Computed values

LaVO4 in P4/nbm, (100) surface, 8.6 Å film / PET-OMAD-S (machine-learned potential) / surface energy: 0.22 J/m²
GaZr$_{3}$O in Cmcm, No. 63, (100) facet, 6.9 Å thick layer / HSE06 hybrid DFT (remark: doubtful: it includes the strain energy of another functional's geometry) / surface energy: 1.96 J/m²
CaCuSn in P4/nmm, (100) surface, 6.7 Å film / r2SCAN meta-GGA / surface energy: 0.90 J/m²
Rh$_{3}$Mn$_{2}$Mg in P4/mmm, No. 123, (110) facet, 8.5 Å thick layer / r²SCAN+rVV10 (remark: doubtful: it includes the strain energy of another functional's geometry) / surface energy: 2.17 J/m²